First-principles data

When Rb₂AuCl (#63) (ε = +2.4% along [010], all other strain components zero) is calculated with PET-OMAD-S (machine-learned potential) (remark: without LO-TO splitting), the maximum zone-center phonon frequency (no LO-TO splitting) is 129 cm⁻¹.
When AgSeO₃ (#11) (using the AgTeO₃ cell parameters) is calculated with HSE06 (remark: without LO-TO splitting), the maximum zone-center phonon frequency (no LO-TO splitting) is 872 cm⁻¹.
When In2Al2N3Sb (Pm) (-1.5% biaxial strain in the (100) plane) is calculated with r2SCAN (remark: without LO-TO splitting), the maximum zone-center phonon frequency (no LO-TO splitting) is 724 cm⁻¹.
When V₄Cr (#87) is calculated with HSE06 (remark: without LO-TO splitting), the maximum zone-center phonon frequency (no LO-TO splitting) is 283 cm⁻¹.
When CaRh₃GaGe (#187) is calculated with HSE06 (remark: without LO-TO splitting), the maximum zone-center phonon frequency (no LO-TO splitting) is 290 cm⁻¹.
We ran HSE06 on δ′-Ti₂N (#141) (remark: without LO-TO splitting) and found that its maximum zone-center phonon frequency (no LO-TO splitting) is 656 cm⁻¹.
When SiGeCl₄ (#31) (+2% (100) biaxial strain) is calculated with HSE06+D3 (remark: without LO-TO splitting), the maximum zone-center phonon frequency (no LO-TO splitting) is 612 cm⁻¹.
When LiYTe₂ (#156) is calculated with PET-OMat-S (machine-learned potential) (remark: without LO-TO splitting), the maximum zone-center phonon frequency (no LO-TO splitting) is 309 cm⁻¹.
When Sc₂CuAl (#123) is calculated with PET-OMat-S (machine-learned potential) (remark: without LO-TO splitting), the maximum zone-center phonon frequency (no LO-TO splitting) is 274 cm⁻¹.
When Ga₄PSb₃ (#8) is calculated with PBEsol (remark: without LO-TO splitting), the maximum zone-center phonon frequency (no LO-TO splitting) is 317 cm⁻¹.
We ran PET-OMat-S (machine-learned potential) on CaCuSb (#194) (using the CaCuAs cell parameters) (remark: without LO-TO splitting) and found that its maximum zone-center phonon frequency (no LO-TO splitting) is 280 cm⁻¹.
We ran MACE-MPA-0 (machine-learned potential) on BaSrBi2O2Te3 (Cm) (on the lattice of BaSrBi2O2Se3) (remark: without LO-TO splitting) and found that its maximum zone-center phonon frequency (no LO-TO splitting) is 531 cm⁻¹.
When AgIO3 (R3m) is calculated with r2SCAN (remark: without LO-TO splitting), the maximum zone-center phonon frequency (no LO-TO splitting) is 746 cm⁻¹.
When YCuNiB₂C (#119) is calculated with SevenNet-l3i5 (machine-learned potential) (remark: without LO-TO splitting), the maximum zone-center phonon frequency (no LO-TO splitting) is 1277 cm⁻¹.
We ran r2SCAN on K₂CdSiTe₄ (#121) (strained +2.4% in shear between [110] and [001]) (remark: without LO-TO splitting) and found that its maximum zone-center phonon frequency (no LO-TO splitting) is 342 cm⁻¹.
We ran r2SCAN on MnFeSi₈ (#65) (remark: doubtful; without LO-TO splitting) and found that its maximum zone-center phonon frequency (no LO-TO splitting) is 442 cm⁻¹.
We ran PBEsol on LiTaOsGe (#216) (using the LiTaOsSi cell parameters) (remark: without LO-TO splitting) and found that its maximum zone-center phonon frequency (no LO-TO splitting) is 451 cm⁻¹.
We ran PBEsol on KAgTe (P63/mmc) (remark: without LO-TO splitting) and found that its maximum zone-center phonon frequency (no LO-TO splitting) is 146 cm⁻¹.
We ran SevenNet-0 (machine-learned potential) on β-WO₃ (#60) (remark: without LO-TO splitting) and found that its maximum zone-center phonon frequency (no LO-TO splitting) is 1059 cm⁻¹.
When Ti₂Pt₂PbSi (#115) is calculated with PET-OMAD-S (machine-learned potential) (remark: without LO-TO splitting), the maximum zone-center phonon frequency (no LO-TO splitting) is 319 cm⁻¹.
We ran HSE06 on HfAg₅ (#123) (remark: without LO-TO splitting) and found that its maximum zone-center phonon frequency (no LO-TO splitting) is 155 cm⁻¹.
We ran r²SCAN+D3(BJ)-ATM on brookite TiO₂ (ε_[001] = +1.6%, uniaxial) (remark: without LO-TO splitting) and found that its maximum zone-center phonon frequency (no LO-TO splitting) is 855 cm⁻¹. Experiment gives unstrained TiO2 (rutile, P42/mnm) a highest zone-centre phonon of 826 cm⁻¹ (B2g, highest Raman-active mode).
We ran PET-OMat-S (machine-learned potential) on PbSnTeSe (P21/m) (+3.6% shear strain between [100] and [010]) (remark: without LO-TO splitting) and found that its maximum zone-center phonon frequency (no LO-TO splitting) is 121 cm⁻¹.
When MgCd2S2Te (P3m1) (+1.5% biaxial strain in the (0001) plane) is calculated with PBEsol (remark: without LO-TO splitting), the maximum zone-center phonon frequency (no LO-TO splitting) is 292 cm⁻¹.